Computed values

Calculations on KRh₂Sb₂ in I4/mmm, #139 with r2SCAN+rVV10 yield a density of 6.60 g cm⁻³, an energy relative to competing phases of -19 meV atom⁻¹, a cohesion energy of 4.16 eV/atom and a total density of states (TDOS) at E_F of 0.34 per eV per atom. As measured, Be4B (P4/nmm) has a density of 2.1 g/cm³ (pycnometry). With DFT-r2SCAN, we obtain for Be4B in P4/nmm a density of 1.98 g cm⁻³, an energy relative to competing phases of 16 meV atom⁻¹, a cohesion energy of 4.29 eV/atom and a total density of states (TDOS) at E_F of 0.09 per eV per atom. As measured, NaAlH4 (I41/a) has a density of 1.24 g/cm³ (298 K). Calculations on NaAlH₄ in I4₁/a, #88 with DFT-r2SCAN yield a density of 1.32 g cm⁻³, an energy relative to competing phases of -14 meV atom⁻¹ and a cohesion energy of 2.54 eV/atom. As measured, Na3PS4 (cubic, I-43m) has a density of 2.2 g/cm³ (approximate value). With DFT-r2SCAN, we obtain for tetragonal Na3PS4 in P-421c a density of 2.22 g cm⁻³, an energy relative to competing phases of -46 meV atom⁻¹ and a cohesion energy of 3.36 eV/atom. As measured, ZnS (wurtzite, P63mc) has a density of 4.03 g/cm³. As measured, ZnS (β, F-43m) has a cohesive energy of 3.17 eV per atom (298 K). With DFT-PBE, we obtain for rock-salt ZnS a density of 4.87 g cm⁻³, an energy relative to competing phases of 320 meV atom⁻¹, a cohesion energy of 2.59 eV/atom and a total density of states (TDOS) at E_F of 0.13 per eV per atom. Calculations on rock-salt ZrO with r2SCAN+rVV10 yield a density of 7.50 g cm⁻³, an energy relative to competing phases of 453 meV atom⁻¹, a cohesion energy of 6.93 eV/atom and a total density of states (TDOS) at E_F of 0.44 per eV per atom. Calculations on TlBiF4 in P4/mmm with DFT-r2SCAN yield a density of 7.70 g cm⁻³, an energy relative to competing phases of 39 meV atom⁻¹ and a cohesion energy of 3.67 eV/atom. In experiments on Mo3Se4 (R-3), the density is 6.8 g/cm³ (X-ray density from lattice parameters). Calculations on Mo₃Se₄ in R3̄, #148 with r2SCAN+rVV10 yield a density of 6.70 g cm⁻³, a cohesion energy of 4.71 eV/atom and a total density of states (TDOS) at E_F of 0.648 per eV per atom. Calculations on RbPt₂Ge₂ in Fmmm, #69 with DFT-PBE yield a density of 8.06 g cm⁻³, a cohesion energy of 4.32 eV/atom and a total density of states (TDOS) at E_F of 0.24 per eV per atom. Calculations on LaPdSb in P6₃mc, #186 with DFT-PBEsol yield a density of 8.33 g cm⁻³ and a total density of states (TDOS) at E_F of 0.14 per eV per atom. With DFT-r2SCAN, we obtain for LaGdCu₄ in P6/mmm, #191 a density of 7.79 g cm⁻³, an energy relative to competing phases of 2 meV atom⁻¹, a cohesion energy of 4.12 eV/atom and a total density of states (TDOS) at E_F of 0.56 per eV per atom. With DFT-r2SCAN, we obtain for NaGe2N3 in Cc a density of 4.85 g cm⁻³, an energy relative to competing phases of 74 meV atom⁻¹ and a cohesion energy of 4.13 eV/atom.